Simulation summary

At the r2SCAN meta-GGA level, Li5MoNAs2 (P4/mmm) shows a compression modulus of 76 GPa.

At the DFT (PBEsol) level, HfTiN2 (P4/mmm) shows a compression modulus of 285 GPa.